Compound & Symmetry & Case & Theory & Calculated energy gap [eV] \\
\hline
BaNa9 & P-6m2 & (11-20) surface, 5.8 Å film & GGA-PBE & 0.00 \\